First-principles data

Formula	System	Functional	Remark	Electrostatic potential offset of the upper vacuum from the lower vacuum [V]
monolayer GaSe-type InS on a polar α-In2Se3-type Ga2Se3 monolayer	1×1 on 1×1 supercells, polar layer strained to fit, its dipole pointing away from the GaSe-type InS on its sixfold side	HSE06-D3(BJ) on r2SCAN+rVV10 geometries	not checked against measurements	-1.236
van der Waals bilayer of monolayer H-MoTe2 on polar monolayer CuGaP2Se6	√3×√3 on 1×1 cells, rotated by 30°, the polar layer strained to fit, the polar layer's dipole away from H-MoTe2, which lies on its side without the Cu	rev-vdW-DF2	not checked against measurements; the polarity is only the starting one, as the polar layer doesn't keep both	-0.043